At the DFT-HSE06 level, Si on Hf's site next to Si on Hf's site in monoclinic HfO2 in P21/c (charge +1, spin 1/2, about C1 symmetry, nucleus: O with 3 Hf at 2.06 to 2.18 Å, 2.56 Å from the atom with the most spin) shows a principal ¹⁷O hyperfine value (smallest in size) of -2.69 MHz, a principal ¹⁷O hyperfine value (middle in size) of -2.77 MHz, a principal ¹⁷O hyperfine value (largest in size) of -9.78 MHz and a core-polarization part of the isotropic ¹⁷O hyperfine coupling of 1.70 MHz.
According to DFT-HSE06, Nb on Zr's site in monoclinic ZrO2 in P21/c (charge 0, spin 1/2, about C1 symmetry, nucleus: O with 1 Nb at 2.05 Å and 2 Zr at 2.05 to 2.17 Å, 2.05 Å from the atom with the most spin) has a principal ¹⁷O hyperfine value (smallest in size) of -4.54 MHz, a principal ¹⁷O hyperfine value (middle in size) of 5.65 MHz, a principal ¹⁷O hyperfine value (largest in size) of 6.38 MHz and a core-polarization part of the isotropic ¹⁷O hyperfine coupling of 0.98 MHz.
According to DFT-HSE06, Ir(i) in alpha-quartz silica in #154 (charge 0, spin 1/2, about C1 symmetry, nucleus: O with 2 Si at 1.61 Å, 3.35 Å from the atom with the most spin) has a principal ¹⁷O hyperfine value (smallest in size) of -2.34 MHz, a principal ¹⁷O hyperfine value (middle in size) of -2.39 MHz, a principal ¹⁷O hyperfine value (largest in size) of -3.83 MHz and a core-polarization part of the isotropic ¹⁷O hyperfine coupling of 0.15 MHz.
At the DFT-HSE06 level, F on O's site next to Zn on Al's site in alpha-Al2O3 in R-3c (charge -1, spin 1/2, about C1 symmetry, nucleus: O with 4 Al at 1.86 to 1.98 Å, 3.17 Å from the atom with the most spin) (remark: this charge is never the stable one) shows a principal ¹⁷O hyperfine value (smallest in size) of -93.6 MHz, a principal ¹⁷O hyperfine value (middle in size) of -93.8 MHz, a principal ¹⁷O hyperfine value (largest in size) of -111 MHz and a core-polarization part of the isotropic ¹⁷O hyperfine coupling of 2.68 MHz.
According to DFT-HSE06, a Ti(Hf)-Si(Hf) pair in hafnium silicate in #141 (charge +1, spin 1/2, about C1 symmetry, nucleus: O with 2 Si at 1.65 to 1.72 Å, 2.68 Å from the atom with the most spin) has a principal ¹⁷O hyperfine value (smallest in size) of 1.22 MHz, a principal ¹⁷O hyperfine value (middle in size) of 1.29 MHz, a principal ¹⁷O hyperfine value (largest in size) of -21.3 MHz and a core-polarization part of the isotropic ¹⁷O hyperfine coupling of 5.97 MHz.
According to DFT-HSE06, a Sc(Hf)-C(O) pair in HZO in #7 (polar orthorhombic phase, Hf and Zr in alternate (001) planes, charge +2, spin 1/2, on the O site with 1 Hf and 2 Zr at a mean 2.11 Å, about C1 symmetry, nucleus: O with 2 Zr at 2.12 to 2.26 Å, 1 Sc at 2.15 Å and 1 Hf at 2.20 Å, 2.68 Å from the atom with the most spin) has a principal ¹⁷O hyperfine value (smallest in size) of -7.26 MHz, a principal ¹⁷O hyperfine value (middle in size) of -7.28 MHz, a principal ¹⁷O hyperfine value (largest in size) of -14.4 MHz and a core-polarization part of the isotropic ¹⁷O hyperfine coupling of 1.52 MHz.
According to DFT-HSE06, Pd(Mg) in B1 magnesium oxide (charge 0, spin 1, about Oh symmetry, nucleus: O with 5 Mg at 2.04 to 2.11 Å and 1 Pd at 2.20 Å, 2.2 Å from the atom with the most spin, mean of 6 alike) has a principal ¹⁷O hyperfine value (smallest in size) of -21.6 MHz, a principal ¹⁷O hyperfine value (middle in size) of -21.6 MHz, a principal ¹⁷O hyperfine value (largest in size) of -49.5 MHz and a core-polarization part of the isotropic ¹⁷O hyperfine coupling of 6.98 MHz.
At the DFT-HSE06 level, Cr(La) in hexagonal lanthanum oxide (charge 0, spin 3/2, about Cs symmetry, nucleus: O with 1 Cr at 1.86 Å and 3 La at 2.37 to 2.39 Å, 1.86 Å from the atom with the most spin) shows a principal ¹⁷O hyperfine value (smallest in size) of -2.10 MHz, a principal ¹⁷O hyperfine value (middle in size) of -2.79 MHz, a principal ¹⁷O hyperfine value (largest in size) of 8.31 MHz and a core-polarization part of the isotropic ¹⁷O hyperfine coupling of 1.00 MHz.
According to DFT-HSE06, K(Ga) in β-gallium oxide (charge +2, spin 2, on the Ga site with 4 O at a mean 1.84 Å, about C1 symmetry, nucleus: O with 3 Ga at 1.86 to 2.01 Å, 5.29 Å from the atom with the most spin) (remark: a lower, rearranged state exists; the ground state is unsure) has a principal ¹⁷O hyperfine value (smallest in size) of 2.84 MHz, a principal ¹⁷O hyperfine value (middle in size) of 2.93 MHz, a principal ¹⁷O hyperfine value (largest in size) of -42.2 MHz and a core-polarization part of the isotropic ¹⁷O hyperfine coupling of 13.0 MHz.
At the DFT-HSE06 level, Mn on Ti's site in rutile TiO2 in P42/mnm (charge -1, spin 2, about D2h symmetry, nucleus: O with 2 Ti at 1.89 to 1.98 Å and 1 Mn at 1.95 Å, 1.95 Å from the atom with the most spin, mean of 4 alike) shows a principal ¹⁷O hyperfine value (smallest in size) of -1.86 MHz, a principal ¹⁷O hyperfine value (middle in size) of 2.40 MHz, a principal ¹⁷O hyperfine value (largest in size) of -2.54 MHz and a core-polarization part of the isotropic ¹⁷O hyperfine coupling of -0.46 MHz.
At the DFT-HSE06 level, Cu(Y) in bixbyite yttrium oxide (charge +1, spin 1/2, on the Y site with 6 O at a mean 2.28 Å, about C1 symmetry, nucleus: O with 1 Cu at 1.91 Å and 3 Y at 2.35 to 2.74 Å, 3.05 Å from the atom with the most spin) shows a principal ¹⁷O hyperfine value (smallest in size) of 0.03 MHz, a principal ¹⁷O hyperfine value (middle in size) of 0.98 MHz, a principal ¹⁷O hyperfine value (largest in size) of -14.3 MHz and a core-polarization part of the isotropic ¹⁷O hyperfine coupling of 4.51 MHz.
According to DFT-HSE06, Re(Ti) in tetragonal strontium titanate (charge +2, spin 1/2, about C1 symmetry, nucleus: O with 1 Re at 1.84 Å, 1 Ti at 2.18 Å and 2 Sr at 2.75 Å, 1.84 Å from the atom with the most spin) (remark: some of the distortion may be the host's own) has a principal ¹⁷O hyperfine value (smallest in size) of -1.64 MHz, a principal ¹⁷O hyperfine value (middle in size) of 3.99 MHz, a principal ¹⁷O hyperfine value (largest in size) of 4.07 MHz and a core-polarization part of the isotropic ¹⁷O hyperfine coupling of -3.41 MHz.